crystal; symmetry; case; measured; functional; remark; result
orthorhombic Ca3SiSe; Imma; (001) in-plane biaxial strain of -3%; -; r2SCAN; -; effective mass of electrons 0.60 m_e
orthorhombic FeNiB; Ima2; at 16 gigapascals; -; PBEsol; -; mean atomic volume 8.2 Å³/atom
orthorhombic HfSi (hafnium monosilicide); Cmmm; -; HfSi (FeB type, Pnma): density 10.27 g/cm³; LDA; -; "density 10.33 g/cc; average nearest-neighbor distance 2.701 angstrom; length of lattice vector a 3.828 angstrom; length of lattice vector b 4.550 angstrom; length of lattice vector c 3.812 angstrom; average Hf-site bond length (12 nearest neighbors) 2.881 angstrom"
tetragonal ordered Mg1.5Cd1.5Sb2; P-42m; at 3 gigapascals; -; PBEsol; -; "length of lattice vector a 6.548 angstrom; length of lattice vector c 6.381 angstrom; density 5.444 g/cc; average nearest-neighbor distance 2.800 angstrom; minimum distance from Sb to its nearest neighbors 2.783 angstrom; longest Sb bond length in the first coordination shell 2.841 angstrom"
rhombohedral ordered LiTa0.5Nb0.5S3; R3; (0001) in-plane biaxial strain of -2%; -; GW (G0W0 from PBEsol); -; computed direct band gap 1.477 eV
triclinic MgCdZnO3; P1; P1-type order, 53% pairs of dissimilar atoms; -; SevenNet-l3i5 (machine-learned potential); -; mean atomic volume 13.8 Å³/atom
GeSi3O8; Cmmm; +1% biaxial strain in the (001) plane, other dimensions held; -; rigid-ion Morse (force field); -; "ΔE vs. the undeformed cell 3.095 meV atom⁻¹; direction-averaged in-plane stress σip (positive for tension) 5.548 GPa"
cubic InSn3; Fm-3m; uniaxial strain ∥ [111]: +1.6%, transverse dimensions constant; -; PBEsol; doubtful; average Fermi velocity 10.53 10⁵ m/s
Ir2GaAs; P-6m2; -; -; PBEsol; -; ΔHf -0.19 eV atom⁻¹
rhombohedral NaPF6 (sodium hexafluorophosphate); R-3; -; -; LDA; -; effective mass of electrons 0.63 m_e
monoclinic ZrNbSi4; C2/m; -; -; r2SCAN; -; mean atomic volume 15.8 Å³/atom
rhombohedral ordered Mg0.5Hg0.5S; R3m; -; -; PBE; -; mean atomic volume 25.0 Å³/atom
orthorhombic ordered Hg0.5Zn0.5SnO2; Imm2; at 3 gigapascals; -; HSE06@PBE; doubtful; computed direct band gap 0.312 eV
orthorhombic PdAuSn8; C222; (001) in-plane biaxial strain of -1%; -; PBEsol; -; "longest Pd bond length in the first coordination shell 2.785 angstrom; out-of-plane strain normal to (001) 0.739 %"
orthorhombic Sr2Cu3InO7; Pmmm; at 8 gigapascals; -; PBE; -; mean atomic volume 11.9 Å³/atom
tetragonal TiNbC2; P4/mmm; -; -; PBE; -; "density 6.360 g/cc; average nearest-neighbor distance 2.200 angstrom; length of lattice vector a 3.127 angstrom; length of lattice vector c 4.399 angstrom; average Ti-site bond length (6 nearest neighbors) 2.208 angstrom"
hexagonal AlB7N8; P-6m2; -; -; LDA; doubtful: it includes the strain energy of another functional's geometry; ΔHf -1.09 eV atom⁻¹
cubic ordered Ba0.5Sr0.5HfO3; Fm-3m; (110) in-plane biaxial strain of +1.6%; -; PBEsol; -; direction-averaged in-plane stress σip (positive for tension) 5.162 GPa
rhombohedral PbZnSSe; R3m; -; -; PBEsol; -; directionally averaged hole effective mass (harmonic mean) 0.607 m_e
tetragonal CuPt2O3; I4/mmm; at the lattice parameters of CuNi2O3; -; PBE; -; DOS near EF (about ±0.2 eV) 0.500 states/eV per atom
2H-AuAlO2; -; (0001) in-plane biaxial strain of -1%; -; HSE06@PBE; -; computed direct band gap 2.394 eV
ReWS2Se2; P3m1; -; -; PBE+D3(BJ); -; "density 8.961 g/cc; average nearest-neighbor distance 2.442 angstrom; length of lattice vector a 3.189 angstrom; length of lattice vector c 12.46 angstrom; average Re-site bond length (6 nearest neighbors) 2.471 angstrom"
trigonal NbTiCN; P3m1; -; -; PBE; -; mean atomic volume 11.0 Å³/atom
trigonal YScAl2O6; P-3m1; -; -; MACE-MPA-0+D3(BJ) (machine-learned potential); without LO-TO splitting; highest phonon wavenumber at q = 0 (without LO–TO splitting) 806 1/cm